First-principles data

Calculations on InPd2Si [P21/c] with r2SCAN meta-GGA yield a C_abs/V of a small sphere in water (400–700 nm) of 15 μm²/μm³ and a C_abs/V of a small sphere in water (700–1350 nm) of 5.0 μm²/μm³. With r2SCAN meta-GGA, we obtain for Ag5BaCd [I-4m2] a C_abs/V of a small sphere in water (400–700 nm) of 34 μm²/μm³ and a C_abs/V of a small sphere in water (700–1350 nm) of 3.9 μm²/μm³. With r2SCAN meta-GGA, we obtain for GaPt8Zn2 [C2/m] a C_abs/V of a small sphere in water (400–700 nm) of 14 μm²/μm³ and a C_abs/V of a small sphere in water (700–1350 nm) of 3.6 μm²/μm³. Calculations on GeV3 [P4/mmm] with r2SCAN meta-GGA yield a C_abs/V of a small sphere in water (400–700 nm) of 12 μm²/μm³ and a C_abs/V of a small sphere in water (700–1350 nm) of 3.8 μm²/μm³. Calculations on AlHfPd14 [P4/mmm] with r2SCAN meta-GGA yield a C_abs/V of a small sphere in water (400–700 nm) of 16 μm²/μm³ and a C_abs/V of a small sphere in water (700–1350 nm) of 4.3 μm²/μm³. With r2SCAN meta-GGA, we obtain for SrY2In3 [P4/mmm] a C_abs/V of a small sphere in water (400–700 nm) of 17 μm²/μm³ and a C_abs/V of a small sphere in water (700–1350 nm) of 5.0 μm²/μm³. With r2SCAN meta-GGA, we obtain for MgS6Ta3 [P6322] a C_abs/V of a small sphere in water (400–700 nm) of 5.0 μm²/μm³ and a C_abs/V of a small sphere in water (700–1350 nm) of 0.89 μm²/μm³. With r2SCAN meta-GGA, we obtain for Ga2Ru3Zr2 [C2/m] a C_abs/V of a small sphere in water (400–700 nm) of 9.1 μm²/μm³ and a C_abs/V of a small sphere in water (700–1350 nm) of 4.3 μm²/μm³. Calculations on LaSe8Y6 [Fm-3m] with r2SCAN+rVV10 yield a C_abs/V of a small sphere in water (400–700 nm) of 16 μm²/μm³ and a C_abs/V of a small sphere in water (700–1350 nm) of 31 μm²/μm³. With r2SCAN meta-GGA, we obtain for CoCuLaY [Amm2] a C_abs/V of a small sphere in water (400–700 nm) of 19 μm²/μm³ and a C_abs/V of a small sphere in water (700–1350 nm) of 5.9 μm²/μm³. Calculations on Rh4ZnAl5 [P4/mmm] with r2SCAN meta-GGA yield a C_abs/V of a small sphere in water (400–700 nm) of 18 μm²/μm³ and a C_abs/V of a small sphere in water (700–1350 nm) of 5.5 μm²/μm³. Calculations on GaTaY [P4/nmm] with r2SCAN meta-GGA yield a C_abs/V of a small sphere in water (400–700 nm) of 17 μm²/μm³ and a C_abs/V of a small sphere in water (700–1350 nm) of 4.7 μm²/μm³. Calculations on HfMnRuPt [F-43m] with r2SCAN meta-GGA yield a C_abs/V of a small sphere in water (400–700 nm) of 13 μm²/μm³ and a C_abs/V of a small sphere in water (700–1350 nm) of 5.0 μm²/μm³. Calculations on Ag4LaMg5 [P4/mmm] with r2SCAN meta-GGA yield a C_abs/V of a small sphere in water (400–700 nm) of 13 μm²/μm³ and a C_abs/V of a small sphere in water (700–1350 nm) of 3.2 μm²/μm³. With r2SCAN meta-GGA, we obtain for CaMg3Ni2 [P6/mmm] a C_abs/V of a small sphere in water (400–700 nm) of 19 μm²/μm³ and a C_abs/V of a small sphere in water (700–1350 nm) of 6.0 μm²/μm³. Calculations on CoMn [Pm-3m] with r2SCAN meta-GGA yield a C_abs/V of a small sphere in water (400–700 nm) of 8.9 μm²/μm³ and a C_abs/V of a small sphere in water (700–1350 nm) of 8.1 μm²/μm³. With r2SCAN meta-GGA, we obtain for Ge2Ni2Y [P4/nmm] a C_abs/V of a small sphere in water (400–700 nm) of 22 μm²/μm³ and a C_abs/V of a small sphere in water (700–1350 nm) of 6.6 μm²/μm³. Calculations on Ge3Hf3Ta2 [P63/mcm] with r2SCAN meta-GGA yield a C_abs/V of a small sphere in water (400–700 nm) of 13 μm²/μm³ and a C_abs/V of a small sphere in water (700–1350 nm) of 4.5 μm²/μm³. With r2SCAN meta-GGA, we obtain for Ca2Pd5Bi [I4mm] a C_abs/V of a small sphere in water (400–700 nm) of 19 μm²/μm³ and a C_abs/V of a small sphere in water (700–1350 nm) of 5.4 μm²/μm³. Calculations on Fe2GaSi [Pm-3m] with r2SCAN meta-GGA yield a C_abs/V of a small sphere in water (400–700 nm) of 14 μm²/μm³ and a C_abs/V of a small sphere in water (700–1350 nm) of 8.1 μm²/μm³. With r2SCAN meta-GGA, we obtain for Ca5Rh2Zn5 [C2/m] a C_abs/V of a small sphere in water (400–700 nm) of 27 μm²/μm³ and a C_abs/V of a small sphere in water (700–1350 nm) of 6.4 μm²/μm³. Calculations on Au2LaPd [Pmmn] with r2SCAN meta-GGA yield a C_abs/V of a small sphere in water (400–700 nm) of 18 μm²/μm³ and a C_abs/V of a small sphere in water (700–1350 nm) of 6.0 μm²/μm³. With r2SCAN meta-GGA, we obtain for IrMgNi2 [Cmmm] a C_abs/V of a small sphere in water (400–700 nm) of 18 μm²/μm³ and a C_abs/V of a small sphere in water (700–1350 nm) of 4.1 μm²/μm³. With r2SCAN meta-GGA, we obtain for NbPd14Zr [P4/mmm] a C_abs/V of a small sphere in water (400–700 nm) of 11 μm²/μm³ and a C_abs/V of a small sphere in water (700–1350 nm) of 4.0 μm²/μm³. With r2SCAN meta-GGA, we obtain for CaPtAuSb2 [P21/m] a C_abs/V of a small sphere in water (400–700 nm) of 17 μm²/μm³ and a C_abs/V of a small sphere in water (700–1350 nm) of 7.6 μm²/μm³. Calculations on Se4Sr3Y [Cmmm] with r2SCAN+rVV10 yield a C_abs/V of a small sphere in water (400–700 nm) of 2.1 μm²/μm³ and a C_abs/V of a small sphere in water (700–1350 nm) of 23 μm²/μm³. Calculations on BMg2Pd6 [Fm-3m] with r2SCAN meta-GGA yield a C_abs/V of a small sphere in water (400–700 nm) of 19 μm²/μm³ and a C_abs/V of a small sphere in water (700–1350 nm) of 3.6 μm²/μm³. With r2SCAN meta-GGA, we obtain for Ir2PtZn3Zr3 [P-62m] a C_abs/V of a small sphere in water (400–700 nm) of 14 μm²/μm³ and a C_abs/V of a small sphere in water (700–1350 nm) of 5.7 μm²/μm³. Calculations on NiAuSi2 [P-3m1] with r2SCAN meta-GGA yield a C_abs/V of a small sphere in water (400–700 nm) of 18 μm²/μm³ and a C_abs/V of a small sphere in water (700–1350 nm) of 3.6 μm²/μm³. Calculations on K6Hg2O [Fm-3m] with r2SCAN meta-GGA yield a C_abs/V of a small sphere in water (400–700 nm) of 47 μm²/μm³ and a C_abs/V of a small sphere in water (700–1350 nm) of 21 μm²/μm³. With r2SCAN meta-GGA, we obtain for NiRh5Ti2 [Pbam] a C_abs/V of a small sphere in water (400–700 nm) of 6.3 μm²/μm³ and a C_abs/V of a small sphere in water (700–1350 nm) of 3.0 μm²/μm³. With r2SCAN meta-GGA, we obtain for Ca3In3Ni2 [C2/m] a C_abs/V of a small sphere in water (400–700 nm) of 25 μm²/μm³ and a C_abs/V of a small sphere in water (700–1350 nm) of 5.8 μm²/μm³.